Calculated properties

BLYP predicts that KMgBiI6 in P312 (at 3 GPa) has a calculated Eg^dir of 2.723 eV. DFT-PBEsol predicts that La4Y4SnGe3O2 in No. 38 has a density of states within about 0.4 eV of the Fermi energy of 0.767 states/eV per atom. HSE06+D3 gives C8H26Al2N4 in No. 2 (+2% biaxial strain in the (001) plane, other dimensions held) an avg. NN distance rNN of 1.180 Å, a shortest center-to-vertex distance in the C coordination polyhedron of 1.091 Å and a maximum first-shell bond length around carbon of 1.102 Å. DFT-r2SCAN predicts that MnZrO3 in No. 161 has an enthalpy of formation of -3.0 eV per atom. DFT-HSE06 gives CdHfO3 in R-3 a calculated Eg of 4.7 eV. DFT-r2SCAN gives B5AlP5As in P3m1 (-3% uniaxial strain along [11-20]) a V/N of 13 Å³ per atom. rSCAN predicts that MgHgZn3Te5 in No. 44 has an electron band mass of 0.10 m0. optB86b-vdW predicts that ordered SnS0.2Te0.8 in No. 12 (remark: doubtful: it includes the strain energy of another functional's geometry) has an enthalpy of formation of -0.4 eV per atom.